DFT results

We ran DFT-r2SCAN on the La-Ni-Rh-Ga compound LaNi2RhGa4 (R-3m) and found that its interband imaginary permittivity ε″ at 0.5 eV is 38, its interband imaginary permittivity ε″ at 0.75 eV is 51, its interband imaginary permittivity ε″ at 1 eV is 41, its interband imaginary permittivity ε″ at 1.25 eV is 26, its interband imaginary permittivity ε″ at 1.5 eV is 18 and its interband imaginary permittivity ε″ at 2 eV is 16.
When Se2Br2 (P21/c) is calculated with r2SCAN+rVV10, the energy separation ΔE to the next valence band is 0.00 eV.
We ran r2SCAN+rVV10 on Rb2AcScS4 (rubidium actinium scandium sulfide) (P2/m) and found that its me* along b is 0.54 m₀, its electron effective mass at 15° from [101] is 0.82 m₀ and its electron effective mass at 9° from [10−1] is 1.3 m₀.
We ran DFT-r2SCAN on ordered Mg3In0.75Al0.25 (P4/mmm) and found that its mean atomic volume is 21.8 Å3/atom.
When the Ca-Au-In-Sn compound Ca3AuIn3Sn2 (P-62m) is calculated with DFT-r2SCAN, the L* is 83, the a* value is -3, the colour coordinate b* is 7 and the metric chroma C*ab is 7.
When PdMo6Te6 (palladium molybdenum telluride) (C2) is calculated with r2SCAN+rVV10, the number of electrons in occupied 4d states per Pd atom is 9.3, the palladium 4d band centre (filled states only, Fermi level at zero) is -2.74 eV, the number of electrons in occupied 4d states per Mo atom is 5.2, the molybdenum 4d band centre (filled states only, Fermi level at zero) is -2.43 eV, the number of electrons in occupied 5s states per Te atom is 1.8 and the tellurium 5s band centre (filled states only, Fermi level at zero) is -11.37 eV.
We ran r2SCAN shifted to the HSE06 gap on AgTeO3 (P21/c) and found that its long-wavelength refractive index is 2.18, its ε_inf is 4.74, its 589 nm refractive index is 2.27, its birefringence Δn at long wavelengths is 0.163, its birefringence at a wavelength of 589 nm is 0.201 and its Vd is 16.
We ran DFT-r2SCAN on CuZrVS4 (copper zirconium vanadium sulfide) (Imma) and found that its formation energy is -1.29 eV atom⁻¹.
When Hf2Fe5AlB2 (hafnium iron aluminum boride) (P4/mbm) is calculated with DFT-r2SCAN, the bare plasma frequency ωpl is 3.12 eV, the root-mean-square Fermi velocity is 2.67 ×10⁵ m/s, the interconnect figure of merit ρλ is 16.9 ×10⁻¹⁶ Ω m², the lowest plasma frequency ωp is 1.73 eV, the maximum Drude plasma frequency is 4.82 eV and the ρλ along the most favorable axis is 7.99 ×10⁻¹⁶ Ω m².
When Pb(NH3)2Br2 (C2/m) is calculated with r2SCAN+rVV10, the stiffness coefficient c44 is 2.6 GPa, the stiffness coefficient c55 is 4.4 GPa, the stiffness coefficient c66 is 0.5 GPa, the stiffness coefficient c15 is -4.6 GPa, the stiffness coefficient c25 is -3.6 GPa and the stiffness coefficient c35 is -4.5 GPa.
We ran r2SCAN+rVV10 on BaSr2Al2P4 (barium strontium aluminum phosphide) (C2/m) and found that its formation energy is -1.07 eV atom⁻¹.
When Cs3Sc3TiS8 (cesium scandium titanium sulfide) (R-3m) is calculated with DFT-HSE06, the computed band-gap energy is 1.92 eV.
When Rh2AgB (rhodium silver boride) (R-3m) is calculated with DFT-r2SCAN, the number of electrons in occupied 4d states per Rh atom is 8.3, the rhodium 4d band centre (filled states only, Fermi level at zero) is -2.70 eV, the number of electrons in occupied 4d states per Ag atom is 9.8, the silver 4d band centre (filled states only, Fermi level at zero) is -4.37 eV, the number of electrons in occupied 2p states per B atom is 2.2 and the boron 2p band centre (filled states only, Fermi level at zero) is -4.86 eV.
We ran DFT-r2SCAN on CoGaGe (cobalt gallium germanide) (Pnma) (remark: metallic, and in good metals electrons carry most of the heat) and found that its K/μ is 2.11, its vl is 5.13 km/s, its S-wave velocity VS is 2.77 km/s, its Debye-averaged speed of sound is 3.09 km/s, its Debye temperature (ΘD) is 378 K and its theoretical minimum κL is 1.0 W/m·K.
When Ba2La2Se5 (barium lanthanum selenide) (Cmce) is calculated with r2SCAN+rVV10, the bandgap pressure coefficient αP is -22.1 meV/GPa, the computed slope of Eg versus the natural logarithm of volume is 1.15 eV, the computed rate of change of the minimum vertical gap with the natural logarithm of volume is 1.00 eV and the inverse volume compressibility is 52.3 GPa.
We ran DFT-r2SCAN on Ruddlesden–Popper Na2Gd2Ti3O10 and found that its mean Na Bader volume is 9.2 Å^3, its mean Gd Bader volume is 14.5 Å^3, its mean Ti Bader volume is 6.6 Å^3 and its mean O Bader volume is 13.7 Å^3.